Simulation summary

| crystal | space group | case | method | remark | isotropic ⁷³Ge hyperfine constant [MHz] | b(⁷³Ge) (hyperfine tensor with A∥ = a + 2b) [MHz] |
|---|---|---|---|---|---|---|
| Ge | - | C(Ge)–H(i), at the measured lattice, charge 0, spin 1/2, about C3v symmetry, nucleus: Ge with 4 Ge at 2.43 to 2.45 Å, 3.78 Å from the atom with the most spin, mean of 3 alike | HSE06 hybrid DFT | the isotropic part lacks core polarization | -16.7 | -1.68 |
| cubic Y2O3 | Ia-3, No. 206 | Ge(Y)–Ge(Y), charge +1, spin 1/2, on the Y site with 6 O at a mean 2.28 Å and the Y site with 6 O at a mean 2.28 Å, about C1 symmetry, nucleus: Ge with 4 O at 1.77 to 1.81 Å, part of the defect, 3.89 Å from the atom with the most spin | HSE06 hybrid DFT | this charge is never the stable one; the isotropic part lacks core polarization | -0.90 | -0.07 |